Task: estimate the CCSD(T) with measured sublimation enthalpies result for the reaction Mo(PhEt)2(g) + 22 CH3CH(CH3)OH(g) → Mo(s) + 22 CH3C(CH3)O(g) + 16 CH4(g) (PhEt: ethylbenzene).
Answer: enthalpy of reaction at 298 K -1.07 eV